Compound, Case, Theory, Remark, "Doping energy per Be atom, wurtzite BeO source and m-HfO₂ sink [eV per Be]", Absolute change in vacuum-level offset upon doping [eV]
Pca2_1 HfO₂ (100) slab in vacuum (6 cation layers), "polar axis along c, 1×2 cell, no passivation, 1 Hf replaced by Be with 1 vacant O site(s) per 51 Å² cell, dopants in the middle layers", r2SCAN on r2SCAN+rVV10 geometries, not checked against measurements; the doped film is only metastable; includes a rearrangement of a face, 2.124, 0.16